{"formula": "NaBaCrH₆", "sg": "No. 216", "xc": "r2SCAN shifted to the HSE06 gap", "onset of direct absorption at 10 per μm [eV]": 5.82, "direct absorption at 589 nm [per μm]": 0.00, "efficiency of an ideal solar cell 0.5 μm thick by direct absorption [%]": 0.0}
{"formula": "RuVCl6", "sg": "P31m", "xc": "r2SCAN+U+rVV10", "hole mass (in the ab plane) [m_e]": 3.7, "hole mass (along c) [m_e]": 2.4}
{"formula": "Cu₅Au₆In", "sg": "No. 10", "xc": "r2SCAN meta-GGA", "resistivity times mean free path along worst axis [×10⁻¹⁶ Ω m²]": 10.1}
{"formula": "C₁₁H₁₄OS", "sg": "No. 2", "xc": "r2SCAN+rVV10", "elastic constant (C24) [GPa]": 3.3, "elastic constant (C25) [GPa]": 0.8, "elastic constant (C26) [GPa]": 0.5, "elastic constant (C34) [GPa]": 2.6, "elastic constant (C35) [GPa]": 0.6, "elastic constant (C36) [GPa]": -0.9}
{"formula": "InCrCl₃", "sg": "No. 221", "xc": "HSE06 hybrid DFT", "calculated band gap [eV]": 0.00}
{"formula": "ScRu₂Ga", "sg": "No. 123", "xc": "r2SCAN meta-GGA", "nearest neighbours (Ru–Ga) [Å]": 2.68, "nearest neighbours (Sc–Ru) [Å]": 2.68}
{"formula": "MgCdSe2", "sg": "Pmc21", "xc": "r2SCAN+rVV10", "elastic constant (C44) [GPa]": 13.4, "elastic constant (C55) [GPa]": 13.4, "elastic constant (C66) [GPa]": 14.6}
{"formula": "Y₄Ni₂Ga₅", "sg": "No. 10", "xc": "r2SCAN meta-GGA", "states at the Fermi level [per eV per atom]": 0.60}
{"formula": "strontium monofluorophosphate", "sg": "No. 14", "xc": "r2SCAN meta-GGA", "electron mass (at 2° from the normal to the bc plane) [m_e]": 0.46, "electron mass (at 2° from c) [m_e]": 0.50, "electron mass (along b) [m_e]": 0.53}
{"formula": "Sr₄Sn₃VO₁₂", "sg": "No. 69", "case": "119Sn Mössbauer resonance", "xc": "r2SCAN meta-GGA", "mean isomer shift against CaSnO3 or SnO2 [mm/s]": -0.05}
{"formula": "HfAl4C4", "sg": "P-3m1", "xc": "r2SCAN meta-GGA", "interband ε2 (0.5 eV)": 3.4, "interband ε2 (0.75 eV)": 2.8, "interband ε2 (1 eV)": 2.1, "interband ε2 (1.25 eV)": 3.9, "interband ε2 (1.5 eV)": 6.2, "interband ε2 (2 eV)": 8.3}
{"formula": "CeCu₂Al₅", "sg": "No. 71", "xc": "r2SCAN meta-GGA", "plasma frequency [eV]": 3.75, "rms Fermi velocity [×10⁵ m/s]": 5.29, "resistivity times mean free path [×10⁻¹⁶ Ω m²]": 20.6, "lowest plasma frequency [eV]": 3.36, "highest plasma frequency [eV]": 4.14, "resistivity times mean free path along best axis [×10⁻¹⁶ Ω m²]": 17.6}